When MoCoAl5 (P4/mmm) is calculated with PET-OMat-S (machine-learned potential), the incompressibility is 134 GPa. We ran TM on Ta2WNb (F-43m) (in the Ta2WMo lattice) and found that its N(E) within ~0.2 eV of EF is 0.991 states/eV per atom and its mean Fermi velocity ⟨vF⟩ is 6.432 10⁵ m/s. We ran MS1 on Hf2ZrTi3N6 (C2/m) (+1.6% uniaxial strain along [100]) and found that its N(E) within ~0.4 eV of EF is 0.382 states/eV per atom, its strain energy is 3.084 meV atom⁻¹ and its applied uniaxial stress (σ > 0 for tension) is 5.919 GPa. When MnCo4Pd (P2/m) is calculated with GGA-PBEsol, the softest optical mode frequency at q = 0 (negative if unstable) is 94.42 1/cm. When PbSc2GeO6 (R3) is calculated with MACE-MPA-0 (machine-learned potential), the incompressibility is 137 GPa. When ordered Zn2Ta0.5Nb0.5N3 (C2) is calculated with HISS, the theoretical smallest valence-to-conduction band gap at the same k-point is 3.651 eV, the orientationally averaged effective hole mass (harmonic average) is 0.739 m₀, the VRH shear modulus G is 67.82 GPa, the Hill Young's modulus EH is 180.6 GPa, the polycrystalline Poisson's ratio ν (Hill average) is 0.331 and the aggregate compressional wave velocity VP is 6.199 km/s. We ran r²SCAN+SOC on HfHgCu4 (F-43m) and found that its average volume per atom is 14.0 Å3/atom. We ran TM on Be2Zn3Se5 (R3m) (remark: doubtful: it includes the strain energy of another functional's geometry) and found that its formation energy is -0.64 eV atom⁻¹. We ran r²SCAN+D3(BJ) on VZr2Se2S4 (C2/m) and found that its mass density is 4.342 g/cc, its ⟨dNN⟩ is 2.472 Å, its lattice parameter along the a axis is 6.274 Å, its lattice parameter b is 10.74 Å, its unit-cell edge length c is 5.895 Å and its β (conventional cell) is 90.17 degrees. When ordered GeS0.5SeTe0.5 (P3m1) is calculated with rVV10, the average volume per atom is 24.6 Å3/atom. We ran r²SCAN on HfCoNiSi3 (R3m) and found that its lattice parameter along the a axis is 3.864 Å, its unit-cell edge length c is 20.09 Å, its mass density is 7.296 g/cc, its ⟨dNN⟩ is 2.345 Å, its shortest Co–neighbor distance in the first coordination shell is 2.333 Å and its d_max from Co to its first coordination shell is 2.553 Å. We ran HSE on Cs2SeI4 (I4/mmm) and found that its theoretical band gap is 2.60 eV. We ran DFT-LDA on ordered Ga0.2Al0.8P0.2As0.8 (Imm2) (remark: doubtful) and found that its electron effective mass is 0.36 m₀. When SrPb2SiCl2 (C2/m) is calculated with HSE, the theoretical band gap is 0.00 eV. When ScPtPdIn (F-43m) is calculated with HSE, the N(E) within ~0.2 eV of EF is 0.376 states/eV per atom and the mean Fermi velocity ⟨vF⟩ is 8.488 10⁵ m/s. When HfPt4Se9Te (P3m1) is calculated with r²SCAN+rVV10, the average volume per atom is 22.4 Å3/atom.